Calculated properties

We ran transition-state theory with Eckart tunneling on CCSD(T)//ωB97X-D3(BJ) on the reaction of SiH2ClNH2 with NH3 to form SiH2(NH2)2 and HCl in the gas phase (remark: the same calculation in ωB97M-V missed its lab check on rates) and found that its log10 of the high-pressure-limit rate constant (cm³ molecule⁻¹ s⁻¹) at 100 °C is -19.9, its log10 of the high-pressure-limit rate constant (cm³ molecule⁻¹ s⁻¹) at 200 °C is -18.6, its log10 of the high-pressure-limit rate constant (cm³ molecule⁻¹ s⁻¹) at 300 °C is -17.7 and its log10 of the high-pressure-limit rate constant (cm³ molecule⁻¹ s⁻¹) at 400 °C is -17.0. When the reaction of MoOF4 with SiH2Cl2 to form MoO(SiHCl2)F3 and HF in the gas phase is calculated with transition-state theory with Eckart tunneling on r2SCAN-D4//ωB97X-D3(BJ) (ωB97X-V for some structures) (remark: not checked against measurements), the log10 of the high-pressure-limit rate constant (cm³ molecule⁻¹ s⁻¹) at 100 °C is -39.2, the log10 of the high-pressure-limit rate constant (cm³ molecule⁻¹ s⁻¹) at 200 °C is -34.0, the log10 of the high-pressure-limit rate constant (cm³ molecule⁻¹ s⁻¹) at 300 °C is -30.5 and the log10 of the high-pressure-limit rate constant (cm³ molecule⁻¹ s⁻¹) at 400 °C is -28.0. When the exchange reaction TaH3F2(g) + SiH4(g) → TaH4F(g) + SiH3F(g) is calculated with transition-state theory with Eckart tunneling on ωB97M-V//ωB97X-D3(BJ) (remark: not checked against measurements), the log10 of the high-pressure-limit rate constant (cm³ molecule⁻¹ s⁻¹) at 100 °C is -27.6, the log10 of the high-pressure-limit rate constant (cm³ molecule⁻¹ s⁻¹) at 200 °C is -24.6, the log10 of the high-pressure-limit rate constant (cm³ molecule⁻¹ s⁻¹) at 300 °C is -22.7 and the log10 of the high-pressure-limit rate constant (cm³ molecule⁻¹ s⁻¹) at 400 °C is -21.3. When the gas-phase ligand exchange W(CH3)6 + Zn(C2H5)2 → W(C2H5)(CH3)5 + Zn(C2H5)(CH3) is calculated with transition-state theory with Eckart tunneling on PBE0-D3(BJ)//ωB97X-D3(BJ) (remark: not checked against measurements; overstated, as the saddle lies below the reactants), the log10 of the high-pressure-limit rate constant (cm³ molecule⁻¹ s⁻¹) at 100 °C is -20.2, the log10 of the high-pressure-limit rate constant (cm³ molecule⁻¹ s⁻¹) at 200 °C is -19.6, the log10 of the high-pressure-limit rate constant (cm³ molecule⁻¹ s⁻¹) at 300 °C is -19.2 and the log10 of the high-pressure-limit rate constant (cm³ molecule⁻¹ s⁻¹) at 400 °C is -18.9. When the protolytic ligand substitution of Ti(CH3)Cl3(g) with HN(CH3)2(g) that produces Ti(N(CH3)2)(CH3)Cl2(g) and releases HCl(g) is calculated with transition-state theory with Eckart tunneling on r2SCAN-D4//ωB97X-D3(BJ) (remark: the same calculation in ωB97M-V missed its lab check on rates), the log10 of the high-pressure-limit rate constant (cm³ molecule⁻¹ s⁻¹) at 100 °C is -19.6, the log10 of the high-pressure-limit rate constant (cm³ molecule⁻¹ s⁻¹) at 200 °C is -18.4, the log10 of the high-pressure-limit rate constant (cm³ molecule⁻¹ s⁻¹) at 300 °C is -17.6 and the log10 of the high-pressure-limit rate constant (cm³ molecule⁻¹ s⁻¹) at 400 °C is -17.1. We ran transition-state theory with Eckart tunneling on PW6B95-D3(BJ)//ωB97X-D3(BJ) on the protolytic ligand substitution of HfF4(g) with CH3CH(CH3)OH(g) that produces Hf(CH3CH(CH3)O)F3(g) and releases HF(g) (remark: the same calculation in ωB97M-V missed its lab check on rates; overstated, as the saddle lies below the reactants) and found that its log10 of the high-pressure-limit rate constant (cm³ molecule⁻¹ s⁻¹) at 100 °C is -13.9, its log10 of the high-pressure-limit rate constant (cm³ molecule⁻¹ s⁻¹) at 200 °C is -14.1, its log10 of the high-pressure-limit rate constant (cm³ molecule⁻¹ s⁻¹) at 300 °C is -14.3 and its log10 of the high-pressure-limit rate constant (cm³ molecule⁻¹ s⁻¹) at 400 °C is -14.4. We ran transition-state theory with Eckart tunneling on r2SCAN-D4//ωB97X-D3(BJ) on the gas-phase oxidative addition IrCl3 + CH4 → IrH(CH3)Cl3 (remark: the same calculation in ωB97M-V missed its lab check on rates; part of the path wasn't followed, so the barrier may be higher; needs a change of spin, so may be far slower; may be far slower at low pressure; strong spin-orbit coupling is left out) and found that its log10 k (k in cm³ molecule⁻¹ s⁻¹, 100 °C, triplet path, high-pressure limit) is -15.0, its log10 k (k in cm³ molecule⁻¹ s⁻¹, 200 °C, triplet path, high-pressure limit) is -14.5, its log10 k (k in cm³ molecule⁻¹ s⁻¹, 300 °C, triplet path, high-pressure limit) is -14.2 and its log10 k (k in cm³ molecule⁻¹ s⁻¹, 400 °C, triplet path, high-pressure limit) is -13.9. We ran transition-state theory with Eckart tunneling on CCSD(T)//ωB97X-D3(BJ) on the exchange reaction TaH(CH3)2Cl2(g) + BH3(g) → TaH2(CH3)Cl2(g) + BH2CH3(g) (remark: not checked against measurements; in ωB97M-V at 300 °C it's limited by collisions, so only an upper bound; overstated, as the saddle lies below the reactants; the pair may be trapped as a complex; its basis overbinds saddles with such heavy atoms, so the barrier is probably too low) and found that its log10 of the high-pressure-limit rate constant (cm³ molecule⁻¹ s⁻¹) at 100 °C is -9.2, its log10 of the high-pressure-limit rate constant (cm³ molecule⁻¹ s⁻¹) at 200 °C is -9.2, its log10 of the high-pressure-limit rate constant (cm³ molecule⁻¹ s⁻¹) at 300 °C is -9.2 and its log10 of the high-pressure-limit rate constant (cm³ molecule⁻¹ s⁻¹) at 400 °C is -9.1. When the gas-phase insertion Ti(CH3)Cl3 + SiF2 → Ti(SiF2CH3)Cl3 is calculated with transition-state theory with Eckart tunneling on CCSD(T)//ωB97X-D3(BJ) (remark: the same calculation in ωB97M-V missed its lab check on rates; may be far slower at low pressure; its basis overbinds saddles with such heavy atoms, so the barrier is probably too low), the log10 of the high-pressure-limit rate constant (cm³ molecule⁻¹ s⁻¹) at 100 °C is -16.2, the log10 of the high-pressure-limit rate constant (cm³ molecule⁻¹ s⁻¹) at 200 °C is -15.8, the log10 of the high-pressure-limit rate constant (cm³ molecule⁻¹ s⁻¹) at 300 °C is -15.5 and the log10 of the high-pressure-limit rate constant (cm³ molecule⁻¹ s⁻¹) at 400 °C is -15.3. We ran transition-state theory with Eckart tunneling on ωB97M-V//ωB97X-D3(BJ) on the insertion reaction SiCl(CH3)3 + GeH2 → CH3GeH2SiCl(CH3)CH3 in the gas phase (remark: this method missed its lab check on rates; may be far slower at low pressure) and found that its log10 of the high-pressure-limit rate constant (cm³ molecule⁻¹ s⁻¹) at 100 °C is -26.3, its log10 of the high-pressure-limit rate constant (cm³ molecule⁻¹ s⁻¹) at 200 °C is -23.7, its log10 of the high-pressure-limit rate constant (cm³ molecule⁻¹ s⁻¹) at 300 °C is -22.0 and its log10 of the high-pressure-limit rate constant (cm³ molecule⁻¹ s⁻¹) at 400 °C is -20.8. We ran transition-state theory with Eckart tunneling on PBE0-D3(BJ)//ωB97X-D3(BJ) on the reaction of SiI(OCH3)3 with HI to form SiI2(OCH3)2 and CH3OH in the gas phase (remark: the same calculation in ωB97M-V missed its lab check on rates) and found that its log10 of the high-pressure-limit rate constant (cm³ molecule⁻¹ s⁻¹) at 100 °C is -24.7, its log10 of the high-pressure-limit rate constant (cm³ molecule⁻¹ s⁻¹) at 200 °C is -22.4, its log10 of the high-pressure-limit rate constant (cm³ molecule⁻¹ s⁻¹) at 300 °C is -20.9 and its log10 of the high-pressure-limit rate constant (cm³ molecule⁻¹ s⁻¹) at 400 °C is -19.8. We ran transition-state theory with Eckart tunneling on PW6B95-D3(BJ)//ωB97X-D3(BJ) on the exchange reaction Ta(CH3O)2(CH3)3(g) + Al(CH3)3(g) → Ta(CH3O)(CH3)4(g) + Al(CH3O)(CH3)2(g) (remark: not checked against measurements) and found that its log10 of the high-pressure-limit rate constant (cm³ molecule⁻¹ s⁻¹) at 100 °C is -18.0, its log10 of the high-pressure-limit rate constant (cm³ molecule⁻¹ s⁻¹) at 200 °C is -16.9, its log10 of the high-pressure-limit rate constant (cm³ molecule⁻¹ s⁻¹) at 300 °C is -16.4 and its log10 of the high-pressure-limit rate constant (cm³ molecule⁻¹ s⁻¹) at 400 °C is -16.0.